DFT results

CoRuSi4 (space group R-3m, #166) | MACE-MPA-0 (machine-learned potential) (remark: doubtful: it relaxed to a cell whose proportions differ from the given one's by over 8%) | lowest optical phonon at the zone centre (negative if imaginary) 85.95 cm⁻¹
Nb5HfC3Ge3 (space group P3m1, #156) | PET-OMat-S (machine-learned potential) | lowest optical phonon at the zone centre (negative if imaginary) -66.14 cm⁻¹
AgCd2GaO4 (space group P2/m) | MACE-MPA-0 (machine-learned potential) | lowest optical phonon at the zone centre (negative if imaginary) -53.50 cm⁻¹
Si3C5 (space group P-43m) | GGA-PBEsol | lowest optical phonon at the zone centre (negative if imaginary) 372.5 cm⁻¹